When Ir4 P4 S1 Te3 in No. 146 (ε_biax = -3% in the (0001) plane) is calculated with MACE-MPA-0 (machine-learned potential), the lowest ω_opt(Γ) (< 0 if imaginary) is 101.8 cm^-1.
We ran HSE on As1 B4 N2 P1 in No. 156 and found that its lowest ω_opt(Γ) (< 0 if imaginary) is 136.2 cm^-1.
We ran GGA-PBEsol on La6 O2 Ti3 in No. 139 and found that its lowest ω_opt(Γ) (< 0 if imaginary) is 45.13 cm^-1.
We ran r²SCAN on Hg1 Mg1 S2 in No. 160 (at a pressure of 1 GPa) and found that its lowest ω_opt(Γ) (< 0 if imaginary) is 43.36 cm^-1, its mean phonon thermal conductivity κph at a temperature of 300 K is 3.027 W/m-K, its in-plane (⊥ c) lattice thermal conductivity at 300 K is 3.926 W/m-K, its c-axis κ_lat at 300 K is 1.230 W/m-K and its lattice thermal conductivity (κxx + κyy + κzz)/3 at 300 K with one isotope per element is 3.074 W/m-K.
We ran MACE-MPA-0 (machine-learned potential) on Cu1 Sc1 Se2 in No. 113 and found that its lowest ω_opt(Γ) (< 0 if imaginary) is 62.14 cm^-1.
When Ba4PbTe5 in I4/mmm is calculated with HSE, the lowest ω_opt(Γ) (< 0 if imaginary) is -62.94 cm^-1.
We ran r²SCAN on Cl6 Cs1 In1 K2 in No. 146 (ε_biax = -1% in the (0001) plane) and found that its lowest ω_opt(Γ) (< 0 if imaginary) is 37.86 cm^-1, its ⟨ε∞⟩ is 2.406, its mean long-wavelength refractive index is 1.551 and its birefringence (ne − no) is -0.002.
When La6LuScO2 in Fm-3m (+0.5% biaxial strain in the (001) plane) is calculated with HSE, the lowest ω_opt(Γ) (< 0 if imaginary) is 46.36 cm^-1.
We ran GGA-PBEsol on K3 S1 Sc3 Se2 Te3 in No. 8 and found that its lowest ω_opt(Γ) (< 0 if imaginary) is 79.97 cm^-1, its ⟨ε∞⟩ is 7.990 and its mean long-wavelength refractive index is 2.827.
When Bi1 Ge1 Se3 in No. 148 (at the lattice parameters of SiBiSe3) is calculated with rev-vdW-DF2, the lowest ω_opt(Γ) (< 0 if imaginary) is 29.87 cm^-1.
When Au2 Cu1 Ta4 in No. 65 is calculated with r²SCAN, the lowest ω_opt(Γ) (< 0 if imaginary) is 52.39 cm^-1.
We ran GGA-PBEsol on La2Fe2Al2C in C2/m and found that its lowest ω_opt(Γ) (< 0 if imaginary) is 102.3 cm^-1.